Computed values

Crystal & Symmetry & Case & Functional & Remark & Valence band maximum below the vacuum level [eV] \\
\hline
GeSSe9Sn4 & Cm, monoclinic & nanosheet, 1 layer & r²SCAN+D3(BJ) & doubtful & 6.2 \\
Sc3AuO6 & P-1 & (100) surface, 6.4 Å film & HSE06 & - & 6.9 \\
Cl2CuK & - & (11-20) surface slab, about 10 Å thick (on the ordered crystal's own axes) & LDA & - & 5.6 \\
CsO4Br & I41/amd & (001) surface, 18.5 Å film & PBEsol & - & 7.3 \\
LuScS2Br2 & Pmm2 & sheet, 1 layer & r²SCAN+D3(BJ) & doubtful & 7.0 \\
F3Ni & - & (11-20) surface slab, about 10 Å thick, with Cl for the outermost F & HSE03 & doubtful: this k-mesh is coarse for a metal & 7.6 \\
GaIn4P5(100) & I-4, tetragonal & 18.3 Å film & PBEsol & - & 4.7 \\
PbSnS2 & C2/m & (010) surface, 4.1 Å film & r²SCAN+SOC & - & 5.0 \\
Ga2PoSe4(100) & I4/m, tetragonal & 11.3 Å film & LAK & - & 5.8 \\
CoPS(110) & P21/c, monoclinic & 11.3 Å film & HISS & - & 5.3 \\
PtS2Cl2 & C2/m & sheet, 2 layers & r²SCAN+D3(BJ) & - & 7.1 \\
Ba2Bi2Ge(010) & C2/m, monoclinic & 9.2 Å film & sX-LDA & doubtful & 3.5 \\
Cl6CsSnY(11-20) & P312, trigonal & 14.3 Å film & HSE12s & - & 6.9 \\
Cu2SeSiTe2(110) & Cmc21, orthorhombic & 12.1 Å film & LAK & - & 4.9 \\
Be2SSe4Zn3(100) & I-4m2, tetragonal & 3.8 Å film & r²SCAN+rVV10 & - & 5.7 \\
MgO3Zn2(100) & Pmn21, orthorhombic & 9.7 Å film & vdW-DF3-opt1 & - & 5.8 \\
Zn2WO4 & C2/c & (001) surface, 10.8 Å film & SOGGA & doubtful: the cells may differ in a second way, such as a distortion that only some of them made, so their differences needn't come from the stated change & 5.1 \\
AcBi2Li3(11-20) & P-3m1, trigonal & 7.1 Å film & PBEsol & - & 3.9 \\
KNa2P & - & (110) surface slab, about 8 Å thick (on the ordered crystal's own axes) & HSE06 & - & 3.2 \\
As2S6Sn3(10-11) & P-3, trigonal & 13.2 Å film & PBEsol & - & 4.6 \\
BeZn2Te3 & P3m1 & (11-20) surface, 6.3 Å film & HSE06 & - & 5.8 \\
Ge2Si(001) & C2, monoclinic & 12.1 Å film, hydrogen-capped & LDA & - & 4.8 \\
Cl2NbSe2 & P-1, triclinic & nanosheet, 1 layer & rVV10 & - & 5.4 \\
Ag2SrTe2(001) & C2/c, monoclinic & 13.5 Å film & r2SCAN & - & 4.7 \\
melilite-type Be2O7SiY2(100) & - & 7.3 Å film & HISS & - & 7.4 \\
orthorhombic perovskite BiInO3(010) & Pna21, orthorhombic & 8.4 Å film & r²SCAN+D3(BJ) & - & 5.9 \\
MoS3SeW & - & V_Se^× in a sheet, 36-atom cell & r2SCAN & doubtful & 6.0 \\
KN3(11-20) & R-3m, rhombohedral & 6.2 Å film & optB88-vdW & - & 4.7 \\
RbTiSe2 & C2/c & (001) surface, 11.0 Å film & PBEsol & - & 3.8 \\
RbKCdO2 & I4mm & (110) surface, 11.3 Å film & SOGGA & - & 3.9 \\
CaH4Pt(100) & Immm, orthorhombic & 3.9 Å film & TM & - & 6.1 \\
Ag2MgS4Ti(100) & I-4, tetragonal & 14.1 Å film & r2SCAN & - & 6.2 \\